| Formula | Symmetry | System | Theory | Result |
|---|---|---|---|---|
| Li5CuO4 | C2/m | neutral Cu vacancy, 40-atom cell, from the pure elements | r²SCAN | defect formation energy 5.70 eV |
| Ca$_2$LaInSe$_2$S$_2$ | P2/m | - | r²SCAN | volume 27.1 Å³ per atom |